Simulation summary

According to optB86b-vdW, an antiparallel bilayer of CdI2-type ZnBr2 on ZrSe2 midway between AbC AcB and AbC BaC stacking (bottom-up stacking notation, uppercase anions, strained into a commensurate 1×1 cell) (remark: not checked against measurements; sensitive to the choice of valence shells) has an E_tot − E_tot(AbC AcB stacking) of 18.07 meV per unit cell and a vertical distance between the nearest atomic planes of adjacent layers of 3.271 Å.

According to r²SCAN+rVV10, a bilayer of BiTeBr (Te-Bi-Br from the bottom) with its upper layer shifted 7/12 of the cell's long diagonal from AbC CbA stacking (sites lettered from the bottom, anions in capitals, AbC AcB is at 1/3) (remark: not checked against measurements) has an E_tot − E_tot(AbC AcB stacking) of 7.71 meV per unit cell, a vertical distance between the nearest atomic planes of adjacent layers of 3.239 Å and a potential step ΔV (upper minus lower vacuum) of -1580.9 mV.

At the HSE06-D3(BJ) on r²SCAN+rVV10 geometries level, a bilayer of SnSSe (S-Sn-Se from the bottom) midway between AbC AcB and AbC BaC stacking (stacking written from the bottom layer up, anion sites capitalized) (remark: not checked against measurements; sensitive to the layer spacing, which this method didn't relax) shows an E_tot − E_tot(AbC AcB stacking) of 22.76 meV per unit cell.

According to DFT-LDA, a bilayer of SnSSe (Se-Sn-S from the bottom) on ZrS2 in AbC CbA stacking (sites lettered from the bottom, anions in capitals, strained to a common lattice) (remark: not checked against measurements) has an E_tot − E_tot(AbC AcB stacking) of 71.19 meV per unit cell, a vertical distance between the nearest atomic planes of adjacent layers of 3.444 Å and a potential step ΔV (upper minus lower vacuum) of -138.1 mV.